gas-phase dissociative electron attachment e⁻ + InMe(NH2)2 → InMe(NH2)⁻ + NH2 | r2SCAN-D4//ωB97X-D3(BJ) (remark: not checked against measurements; a structure keeps a stray imaginary mode) | minimum energy thermochemically required for the reaction at 0 K 1.48 eV
gaseous SiCpH3⁺, doublet, cation of: (cyclopentadienyl)silane | ωB97X-D3(BJ) | Hirshfeld charge q(Si) 0.41 e | Hirshfeld charge on the Cp ligand 0.72 e | Hirshfeld charge of each terminal hydrogen attached directly to the central silicon -0.04 e | integrated spin density on the Si atom (Hirshfeld partitioning) 0.01 | Hirshfeld spin on Cp 0.97 | spin population (Hirshfeld) of each terminal hydrogen attached to the central silicon 0
InGaZnO4 [P2/m], Sn on Ga's site next to interstitial H, with its cations ordered, net spin 1 μB at charge +1 and 0 μB at charge 0, in a metastable form at charge 0 | DD-r2SCAN (remark: one charge is never the lowest (negative U); the pair isn't bound at some charges) | (1+/0) defect level above the top of the valence band 3.13 eV | donor ionization energy (1+/0) 0.95 eV
gas-phase dissociative ionization e⁻ + ZrCpF2 → ZrF2 + Cp⁺ + 2 e⁻ | B2GP-PLYP-D3(BJ)//ωB97X-D3(BJ) (remark: not checked against measurements; a ground state's spin is unsure) | minimum energy thermochemically required for the reaction at 0 K 12.99 eV
Ru [#194], substitutional Pd on the Ru site at a prismatic ⟨a⟩ edge dislocation, b = 1/3⟨11-20⟩, line direction [0001], slip plane (1-100), one defect per 8.5 Å of dislocation line | RPBE on PBEsol geometries (remark: the same calculation in r2SCAN missed its lab check in other metals) | segregation energy to the dislocation, sign chosen so that positive means attraction 0.86 eV
In-Zn-O in the amorphous phase (In:Zn at. ratio 1:3), Zn atom (bonded to 4 O; 3.99 Å from the defect) at an O vacancy holding one H (charge +1; as H on metal; the missing O was bonded to 1 In and 3 Zn; nearest metals Zn at 1.7 Å, In at 2.1 Å, Zn at 2.2 Å, Zn at 2.5 Å and Zn at 3.1 Å) | LAK on r2SCAN geometries (remark: such values missed their lab check; a learned potential made the glass) | zinc-67 quadrupolar coupling C_Q 28.0 MHz
silicon vacancy at the lutetium-terminated (010) face of LuSi in the CrB structure, bulk-truncated surface, most stable termination | RPBE + transition-state theory with r2SCAN vibrations (remark: the same calculation in r2SCAN missed its lab check on pure metals' adatoms; uses lower magnetic states in which it wasn't relaxed; this ideal face wouldn't be stable in equilibrium) | lg D_defect (D in cm²/s, 300 °C, along [001]) -21.8 | lg(δD) for surface mass transport parallel to [001], δD in cm³/s, T = 100 °C, stoichiometric crystal -59.6 | lg(δD) for surface mass transport parallel to [001], δD in cm³/s, T = 300 °C, stoichiometric crystal -41.4 | lg(δD) for surface mass transport parallel to [001], δD in cm³/s, T = 400 °C, stoichiometric crystal -36.3
amorphous-state ZrF4, reaction Zr(CH3)* + 3 F* → Zr vacancy + ZrF3(CH3)(g) at a top Zr atom (originally bonded to 6 F), simulation cell with a 1.39 nm² cross-section parallel to the surface | r2SCAN+rVV10 (remark: not checked against measurements; one site of one small amorphous model) | energy change on desorption of the etch product 2.80 eV
clean Rh(111) surface, O atom (in OS; bonded to S) of reacted SOCl2 (split into OS (on Rh) and 2 × Cl (on Rh)), surface coverage 1.01 nm⁻² | r2SCAN+rVV10 (remark: other products may be lower) | bond distance R(O–S) 1.46 Å | height along the surface normal, measured from the adsorbate-free slab's topmost heavy atom 3.0 Å
non-crystalline Ta2O5 with 4.7 surface OH groups per square nanometer, MoO2Br2 adsorbed, supercell area 1.27 nm², p_gas = 10 Pa | transition-state theory on rev-vdW-DF2//r2SCAN+rVV10 (remark: not checked against measurements; includes a surface proton's move; one patch of a glass that a learned potential made; the slab has a lower form) | log10 θ_mol,eq (fractional, non-reactive) at 250 °C -2.3
clean (110) surface of NiAl, surface Al atom (bonded to 6 Ni and 4 Al, and to Ga of the adsorbate; 0.1 Å above the adsorbate-free surface's top heavy atom) beside intact adsorbed GaEt3, surface coverage 1.08 nm⁻² | PBEsol ΔSCF on r2SCAN+rVV10 geometries (remark: its lab check passed, but had no case like this; at best metastable, as a reacted form is lower) | Al 2p3/2 chemical shift referenced to the substrate's own Al 2p3/2 line 0.34 eV
Si(100)-2×1 surface saturated with H–Si–Si–OH dimers, all oriented the same way within a row, O atom (in OH; bonded to H, and to Si of the surface; donating an H bond to O) of reacted H2O2 (split into 2 × OH (on Si)), surface coverage 0.85 nm⁻² | r2SCAN ΔSCF on r2SCAN+rVV10 geometries (remark: other products may be lower) | oxygen 1s ionisation energy referred to the adsorbate-free surface's vacuum level after calibration against a single measured line 536.62 eV
CO2/α-cristobalite SiO2(101), surface groups: 2.4 OSiMe3 nm⁻² + 2.4 OH nm⁻², coverage 0.61 × 10¹⁴ cm⁻², molecular state | ωB97M-V//r2SCAN+rVV10 (remark: not checked against measurements; one of several forms of this termination; at best metastable, as a reacted form is lower in r2SCAN+rVV10) | Ead (negative values indicate attraction to the surface) -0.40 eV
reaction Ti(N(CH3)2)Cl* → Ti(N(CH3)2)* + Cl* on N/Ti-terminated TiN(100) | rev-vdW-DF2 (remark: this method puts whole depositions too far uphill) | surface reaction energy ΔE, each adsorbate in its own cell 1.59 eV
baddeleyite (ZrO2), S substitutional on O, q = +2, 3-fold coordinated O site, host O–Zr bond lengths 2.05–2.16 Å | r2SCAN (remark: such values missed their lab check) | O 1s initial-state CLS (binding-energy scale, perfect-crystal reference) of one atom at a distance of 3.0 Å from the defect centre 0.30 eV | O 1s initial-state CLS (binding-energy scale, perfect-crystal reference) of one atom at a distance of 3.3 Å from the defect centre 0.25 eV | initial-state O 1s core-level shift (CLS) in binding energy vs. pristine bulk, mean over 2 atoms 3.4 Å from the defect centre 0.35 eV | O 1s initial-state CLS (binding-energy scale, perfect-crystal reference) of one atom at a distance of 3.8 Å from the defect centre 0.50 eV | O 1s initial-state CLS (binding-energy scale, perfect-crystal reference) of one atom at a distance of 4.0 Å from the defect centre 0.54 eV | O 1s initial-state CLS (binding-energy scale, perfect-crystal reference) of one atom at a distance of 4.2 Å from the defect centre 0.65 eV
N_O in amorphous In-Ga oxide (In:Ga = 3:1), at an O site with original In–O bond lengths of 2.13, 2.21, 2.31 and 2.64 Å | DD-PBE0 (remark: a learned potential made the glass; not checked against measurements, and a related check on crystals missed; a single hole may be bound too weakly; one site in one model) | donor ionization energy (1+/0) 1.11 eV | (0/1-) defect level below the bottom of the conduction band 0.52 eV | (1+/0) defect level above the top of the valence band 1.92 eV | acceptor ionization energy (0/1-) 2.51 eV
the reaction CCCCC* → CCC* + C2* on Ni/Si-terminated NiSi(111) | harmonic transition-state theory on optB88-vdW//rev-vdW-DF2 (remark: the same calculation in rev-vdW-DF2 missed its lab check on barriers) | log10 of the reverse rate coefficient in s⁻¹ per surface site at 300 °C, for unit coverages of the reacting species -1.9
C40 TaSi2 | optB88-vdW | ΔV/V relative to rev-vdW-DF2, relaxed cells 1.3 %
Cu (fcc) GB Σ9 (111)/(-1-15) (asymmetric tilt about [1-10]) | PBEsol + Landauer transport (remark: the same calculation in r2SCAN missed its lab check; a lower structure may exist) | area-specific resistance 0.144 fΩ m² | R̄ (incident from (111) grain) 13.3 % | R̄ (incident from (-1-15) grain) 14.7 % | Landauer–Büttiker conductance per unit area 0.9671 ×10¹⁵ S/m²
coherently strained Pt on Ag(111) | r2SCAN+rVV10 | equibiaxial mismatch strain εxx = εyy relative to the film's own fcc (111) (tensile > 0) 3.9 %
H atom loss from gaseous GeH2(thf) upon electron attachment to leave GeH(thf)⁻ as weakly associated fragments, thf: tetrahydrofuran | PBE0-D3(BJ)//ωB97X-D3(BJ) (remark: not checked against measurements) | minimum energy thermochemically required for the reaction at 0 K 2.06 eV
cyclo[CCCH2CHCHCHCHCH]_ads → cyclo[CCCH2CHCHCCHCH]_ads + H_ads at the Al/Ir-terminated IrAl(110) surface | optB88-vdW//rev-vdW-DF2 (remark: the same calculation in rev-vdW-DF2 missed its lab check) | activation energy from the adsorbed reactant 1.51 eV
the gas-phase dissociative ionization e⁻ + BMe(NEtMe) → BMe⁺ + NEtMe + 2 e⁻ | ωB97M-V//ωB97X-D3(BJ) (remark: not checked against measurements) | minimum energy thermochemically required for the reaction at 0 K 12.78 eV
HfZrO4 [Pc], La on Zr's site, polar orthorhombic phase, Hf and Zr in alternate (001) planes, charge +2, spin 3/2, about C1 symmetry, nucleus: O with 2 Hf at 2.09 to 2.32 Å, 1 Zr at 2.26 Å and 1 O at 2.29 Å, 2.81 Å from the atom with the most spin | HSE06 (remark: a lower, rearranged state exists; the ground state is unsure; the defect's images may have set the spin's place) | ¹⁷O A_iso -16.7 MHz | uniaxial hyperfine constant b of the oxygen-17 nucleus (A∥ = a + 2b) -30.2 MHz | ¹⁷O quadrupole coupling constant -9.52 MHz | ηQ 0.18 | local spin population from Voronoi analysis 0.573 electrons | l = 0 projected spin population in the atom's PAW sphere 0.010 electrons
gas-phase dissociative electron attachment e⁻ + Al(OiPr)3 → Al(OiPr)2⁻ + OiPr | r2SCAN-D4//ωB97X-D3(BJ) (remark: not checked against measurements) | minimum energy thermochemically required for the reaction at 0 K 3.32 eV
vapor-phase conversion of VOCl3 and Si2H6 into VH(O)Cl2 and SiH3SiH2Cl by exchange of ligands | ωB97X-D3(BJ) | ΔS of reaction at 1 bar and 298 K 30.7 J/(mol K) | ZPE correction to ΔH_rxn -0.9 kJ mol⁻¹
single Mo atom adsorbed on a pseudomorphic Ag single layer on Mo(110) | r2SCAN+rVV10 (remark: the clean slab's structure differs between functionals; the added element's arrangement is assumed) | shortest distance to an Ag atom at the most stable adsorption site 2.79 Å | height h at the preferred adsorption site, above the top atom of the clean surface 2.15 Å | Bader partial charge at the energetically preferred site 0.39 e | magnitude of the adatom's Hirshfeld magnetic moment (spin only) at the lowest-energy site 4.47 μ_B
4H-SiC [P63mc], vacancy of Si next to a vacancy of Si, on the hexagonal site of Si and the hexagonal site of Si, net spin 6 μB at charge -2 and 5 μB at charge -3, in a metastable form at charge -2 | HISS (remark: the same atoms are lower as another defect; the spin is unsure; the pair isn't bound at some charges; from an extrapolated curve; such barriers missed their lab check, and real ones can be far lower) | electron capture barrier Eb (classical, CCD, initial charge state q = -2) 0.85 eV
bare RuAl(110), I atom (bonded to Hf, and to Al and 2 Ru of the surface; one of 2 alike) of intact adsorbed HfI4, coverage 1.00 per nm² | r2SCAN ΔSCF on r2SCAN+rVV10 geometries (remark: not checked against measurements; partly dissociated, with a bond stretched by over 18%) | I 3d5/2 binding energy plus the adsorbate-free surface's work function minus the 3d5/2 binding energy of I bonded to Hf in gaseous HfI4 -1.68 eV | I 3d5/2 XPS shift due to initial-state effects, relative to Hf-bound I in HfI4 vapor, after adding the work function of the surface without adsorbate 0.79 eV | final-state relaxation contribution to the I 3d5/2 chemical shift from iodine bonded to hafnium in the free HfI4 molecule, vacuum-referenced by adding the adsorbate-free surface's work function -2.47 eV
isolated system of one neutral zinc atom and one neutral selenium atom, lowest potential curve found, separated-atom asymptote set to zero | scalar-relativistic PBE0 (remark: not checked against measurements) | two-body interaction energy at 1.2 Å separation 39.48 eV | two-body interaction energy at 1.3 Å separation 24.61 eV | two-body interaction energy at 1.4 Å separation 15.03 eV | two-body interaction energy at 1.5 Å separation 8.787 eV | two-body interaction energy at 1.6 Å separation 4.725 eV | two-body interaction energy at 1.8 Å separation 0.505 eV
zinc-blende GaP [F-43m], vacancy on Ga's site, charge -3, no free-carrier scattering | r2SCAN + T-matrix and Boltzmann transport (remark: this method missed its lab check on dopants that give free carriers; the defect's scattering is probably a little low; the change in the bonds probably reaches beyond the atoms calculated; a lower structure may have been missed; this charge state may not be the stable one) | defect concentration for a 10% reduction in lattice thermal conductivity at 300 K 2.4e+18 cm⁻³ | defect concentration for a 50% reduction in lattice thermal conductivity at 300 K 3.1e+19 cm⁻³
bulk crystalline InF3 [R-3c], etch reaction InF3(s) + H2(g) → InHF2(g) + HF(g) | r2SCAN+rVV10 | overall energy of reaction per atom etched 3.75 eV